Calculated properties

Formula & Space group & System & Method & Remark & DOS near E$_{F}$ (about ±0.4 eV) [states/eV per atom] \\
\hline
Ru$_{2}$RhCo$_{3}$Al$_{6}$ & P1, triclinic & Ga$_\text{Co}$ (site 1 of 3), 1/9 substitution & TASK & doubtful: the cells may be in different spin or electronic states, so their differences needn't come from the stated change & 0.259 \\
Sr$_{4}$YSe$_{5}$ & I4/m, tetragonal & - & PBEsol & - & 0.253 \\